Simulation summary

Q: What does r2SCAN meta-GGA give for a (110)-oriented surface of Sc-V-Ru compound Sc3VRu4 in No. 123 (4.4 Å thick)?
A: The average DOS within approximately ±0.2 eV of the Fermi level is 0.677 states/eV per atom.

Q: What does GGA-PBEsol give for a (11-20)-oriented surface of Co-Ag-Cu compound Co3AgCu2 in No. 156 (3.8 Å thick)?
A: The average DOS within approximately ±0.2 eV of the Fermi level is 0.887 states/eV per atom and the maximum site-projected spin moment is 1.907 μB.

Q: What does GGA-PBEsol give for a (010)-oriented surface of Mg-Mn compound Mg13Mn in No. 12 (8.7 Å thick) (remark: not the ground state)?
A: The average DOS within approximately ±0.2 eV of the Fermi level is 0.601 states/eV per atom and the maximum site-projected spin moment is 3.317 μB.

Task: estimate the WC result for the Ba-Ag-Bi compound BaAg2Bi2 in No. 11.
Answer: average DOS within approximately ±0.2 eV of the Fermi level 0.369 states/eV per atom